Compound	Space group	Case	Theory	Luminescence band width at 300 K for capture of a hole by the defect with charge -1 [eV]
silver hafnium fluoride Ag2HfF6	P-62m	F vacancy, site 3g at 0.66 0 0.5	r2SCAN with HSE06 band edges	0.56